RuIr in P-6m2
functional: LAK
atomic volume: 14.3 Å^3/atom

Ir<sub>2</sub>AgZn<sub>3</sub> in Cmmm
functional: DFT-LDA
atomic volume: 13.4 Å^3/atom